- Cs4H4SeS3 in Cm, #8: r2SCAN meta-GGA (remark: doubtful: the cell and its end members may not have kept one structure) energy of mixing from CsHS and CsHSe in the P21/m structure 1.729 meV/atom
- TiGeO4 in I-4m2, #119: rigid-ion Morse (force field) volume 10.8 Å³/atom
- ZnCoMn2 in P4mm, #99, ε_biax = +0.75% in the (100) plane: r2SCAN meta-GGA (remark: without LO-TO splitting) highest zone-center phonon 254 cm-1
- Mg2LiKAs2 in P4mm, #99: rMGGAC electron effective mass 0.41 m_e
- LaTeO3F in P-1, #2, uniaxial strain ∥ [100]: +1%: PET-OMat-S (machine-learned potential) volume 20.8 Å³/atom
- GaSc3O6 in P-3m1, #164: revM11 theoretical smallest direct gap 9.659 eV
- Sn2CdMgP2As2 in P1, #1: HSE06 hybrid DFT volume 26.6 Å³/atom
- GaInTeS5 in P1, #1: r2SCAN meta-GGA lowest optical phonon at the zone centre (negative if imaginary) 50.13 cm⁻¹
- SnPb3S3Se in R3m, #160: DFT (PBEsol) (remark: without LO-TO splitting) highest zone-center phonon 229 cm-1
- RuLa2Ge in Amm2, #38: DFT (PBEsol) formation energy -0.53 eV/atom
- TiGe in Cmcm, #63: HSE06 hybrid DFT theoretical band gap 0.00 eV
- Cu2Ag3 in Fmmm, #69: HSE06 hybrid DFT volume 15.5 Å³/atom
- AgScLa2 in P4mm, #99: PET-OMat-S (machine-learned potential) lowest optical phonon at the zone centre (negative if imaginary) 65.03 cm⁻¹
- SrFe2P2 in I4/mmm: DFT-LDA volume 15.4 Å³/atom
- Ga3Rh4Y2BC2 in Amm2, #38: r2SCAN meta-GGA mean distance from Ga to its nearest neighbour 1.888 Å
- Y2C3N6 in C2/m, #12, -4.5% (001) biaxial strain, out-of-plane dimension fixed: HSE06 hybrid DFT lowest optical phonon at the zone centre (negative if imaginary) 118.5 cm⁻¹